## Ca6As2Cl3Br3 (Pmmm), -3% biaxial strain in the (001) plane
PBEsol results
directional harmonic mean hole mass ⟨1/mh*⟩⁻¹: 0.335 m_e
strain energy: 19.09 meV per atom
mean in-plane stress σ∥ (positive = tensile): -3.776 GPa

## orthorhombic MgGeN2 (Pna21), +1% uniaxial strain along [010]
GLLB-SC results
directional harmonic mean hole mass ⟨1/mh*⟩⁻¹: 0.645 m_e

## ordered Hf0.2Zr0.8O2 (R-3m)
PBEsol results
directional harmonic mean hole mass ⟨1/mh*⟩⁻¹: 0.711 m_e

## zincospiroffite (Zn2Te3O8)
PBEsol results
remark: doubtful
directional harmonic mean hole mass ⟨1/mh*⟩⁻¹: 4.466 m_e

## Li2BiNbO6 (Amm2), -1.5% uniaxial strain along [010]
PBE results
remark: doubtful: the gap is so narrow that the bands may be inverted
directional harmonic mean hole mass ⟨1/mh*⟩⁻¹: 3.500 m_e

## KAgCl2 (P-3m1), on the lattice of RbAgCl2
PW91 results
directional harmonic mean hole mass ⟨1/mh*⟩⁻¹: 1.711 m_e

## Mg3Zn2CdS3Se3 (P31m), +2.4% uniaxial strain along [0001], other dimensions held
PBEsol results
directional harmonic mean hole mass ⟨1/mh*⟩⁻¹: 0.334 m_e
strain energy: 3.746 meV per atom
uniaxial stress (+ tensile, − compressive): 2.128 GPa

## Li2ZnSnSe4 (I-4)
PBEsol results
directional harmonic mean hole mass ⟨1/mh*⟩⁻¹: 0.411 m_e

## Ca3SiSe (Imma), -3% biaxial strain in the (001) plane, other dimensions held
r2SCAN results
directional harmonic mean hole mass ⟨1/mh*⟩⁻¹: 0.655 m_e
strain energy: 13.28 meV per atom
mean in-plane stress σ∥ (positive = tensile): -2.446 GPa

## K2Li8NbVO10 (P1)
PBEsol results
remark: doubtful
directional harmonic mean hole mass ⟨1/mh*⟩⁻¹: 2.542 m_e

## AlNbO4 (P-4m2)
revPBE results
remark: doubtful
directional harmonic mean hole mass ⟨1/mh*⟩⁻¹: 1.067 m_e

## ordered W0.25Mo0.75S2 (Imm2), -1% biaxial strain in the (010) plane
PBE+D3(BJ) results
directional harmonic mean hole mass ⟨1/mh*⟩⁻¹: 0.748 m_e
strain energy: 3.413 meV per atom
mean in-plane stress σ∥ (positive = tensile): -2.990 GPa

## ordered Hf0.5Zr0.5O2 (R-3m)
PBE results
directional harmonic mean hole mass ⟨1/mh*⟩⁻¹: 0.718 m_e

## hieratite (K2SiF6)
PBE+D3 results
remark: doubtful
directional harmonic mean hole mass ⟨1/mh*⟩⁻¹: 6.194 m_e

## α-NaCoO2, at 10 GPa
PBE results
remark: doubtful
directional harmonic mean hole mass ⟨1/mh*⟩⁻¹: 3.530 m_e

## pyrite-type CdSe2, +2% biaxial strain in the (001) plane
PBE results
directional harmonic mean hole mass ⟨1/mh*⟩⁻¹: 0.420 m_e

## Hg11Ga4P4Cl16 (C2/m), +2% uniaxial strain along [001], other dimensions held
LDA results
remark: doubtful
directional harmonic mean hole mass ⟨1/mh*⟩⁻¹: 2.224 m_e
strain energy: 2.029 meV per atom

## In2GaAlO6 (R3)
r2SCAN results
directional harmonic mean hole mass ⟨1/mh*⟩⁻¹: 1.901 m_e

## LaScO3 (P3m1)
LDA results
directional harmonic mean hole mass ⟨1/mh*⟩⁻¹: 2.051 m_e

## BaSr2Ti2SnO9 (P3m1), +2% biaxial strain in the (11-20) plane
PBE results
remark: doubtful
directional harmonic mean hole mass ⟨1/mh*⟩⁻¹: 1.251 m_e

## ordered MoS1.5Se0.5 (P3m1), -3% uniaxial strain along [0001]
PBE+D3(BJ) results
directional harmonic mean hole mass ⟨1/mh*⟩⁻¹: 0.640 m_e
strain energy: 4.288 meV per atom
uniaxial stress (+ tensile, − compressive): -2.538 GPa

## ordered Mg0.5Cd0.5S (R3m), -2% biaxial strain in the (0001) plane
PBE results
directional harmonic mean hole mass ⟨1/mh*⟩⁻¹: 0.482 m_e
strain energy: 6.348 meV per atom
mean in-plane stress σ∥ (positive = tensile): -2.043 GPa

## Ga2SeS (P3m1)
r²SCAN+D3(BJ) results
directional harmonic mean hole mass ⟨1/mh*⟩⁻¹: 0.412 m_e

## B6Sb (R-3m)
LDA results
directional harmonic mean hole mass ⟨1/mh*⟩⁻¹: 0.543 m_e

## GeSc2Sb2Te7 (P3m1)
rVV10 results
directional harmonic mean hole mass ⟨1/mh*⟩⁻¹: 0.340 m_e
Voigt–Reuss–Hill shear modulus: 22.15 GPa
aggregate Young's modulus Y (VRH): 55.45 GPa
elastic stiffness c11: 72.10 GPa
elastic stiffness c12: 21.47 GPa

## YSc2InN4 (I-4m2)
PBEsol results
directional harmonic mean hole mass ⟨1/mh*⟩⁻¹: 0.390 m_e

## ilmenite NaBiO3 (R-3)
PBE results
remark: doubtful
directional harmonic mean hole mass ⟨1/mh*⟩⁻¹: 6.084 m_e

## cubic CaTiO3
PBEsol results
remark: doubtful
directional harmonic mean hole mass ⟨1/mh*⟩⁻¹: 1.146 m_e

## Sr2HfTiO6 (Pmm2), +3% shear strain between [010] and [100]
PBEsol results
remark: doubtful
directional harmonic mean hole mass ⟨1/mh*⟩⁻¹: 1.289 m_e

## ordered In0.5Ga0.5P (Cm), +1.5% uniaxial strain along [100], other dimensions held
PBE results
directional harmonic mean hole mass ⟨1/mh*⟩⁻¹: 0.164 m_e
strain energy: 1.912 meV per atom
uniaxial stress (+ tensile, − compressive): 1.798 GPa

## CdZn2Te3 (P3m1)
PBE results
directional harmonic mean hole mass ⟨1/mh*⟩⁻¹: 0.171 m_e
Voigt–Reuss–Hill shear modulus: 18.33 GPa
aggregate Young's modulus Y (VRH): 47.64 GPa
elastic stiffness c11: 66.64 GPa
elastic stiffness c12: 26.47 GPa

## ordered Ge1.5Si1.5N4 (R-3m), +1% biaxial strain in the (0001) plane
PBE+D3(BJ) results
directional harmonic mean hole mass ⟨1/mh*⟩⁻¹: 0.861 m_e
strain energy: 3.661 meV per atom
mean in-plane stress σ∥ (positive = tensile): 6.468 GPa